Computed values

| Crystal | Space group | Method | Bulk modulus [GPa] |
|---|---|---|---|
| hexagonal Ru7Ir3 | P-6m2 | PBEsol | 360 |
| Hf2RhAu3 | P4mm | PBEsol | 186 |
| trigonal MoSiGe | P3212 | MACE-MPA-0 (machine-learned potential) | 208 |
| triclinic FrGaSSe | P-1 | PBEsol | 15 |
| orthorhombic Nb4W2SiGe3 | Amm2 | PBEsol | 213 |
| PtTe5 | P2/m | PBEsol | 45 |
| tetragonal HfTa2MoC4 | I-4m2 | HSE06 | 326 |
| monoclinic Ba4SrCaO6 | C2/m | PBEsol | 81 |
| AlSnS2 | I4/mcm | PBEsol | 43 |
| monoclinic CsMgTlTe2 | C2/m | PBEsol | 14 |
| monoclinic La4Ni3Pt3Mn2Si8 | C2 | SevenNet-l3i5 (machine-learned potential) | 105 |
| trigonal Rb2LiCrBr6 | P-3m1 | PBEsol | 12 |
| orthorhombic ScCoRhSn | Pmmm | r2SCAN | 145 |
| hexagonal La2Cu3Al | P63/mmc | PET-OMat-S (machine-learned potential) | 60 |
| ZnInPO | Pmc21 | SevenNet-l3i5 (machine-learned potential) | 76 |
| Ru2IrCo2 | R3m | PET-OMat-S (machine-learned potential) | 232 |
| monoclinic CdHgZnSe3 | Cm | PET-OMat-S (machine-learned potential) | 46 |
| trigonal Ti3TaIn2C2 | P3m1 | MACE-MPA-0 (machine-learned potential) | 146 |
| LaGaSbBi | C2221 | PBEsol | 61 |
| KNaBeGeCl6 | R3 | PBEsol | 13 |
| tetragonal Cu2PtNiAl4 | P4/mmm | PBEsol | 162 |
| monoclinic Na2LaSbS4 | P2/m | HSE06 | 43 |
| Sm2CrMoO8 | I-4m2 | MACE-MPA-0 (machine-learned potential) | 118 |
| Mg3ZnSe4 | P-43m | PET-OMat-S (machine-learned potential) | 47 |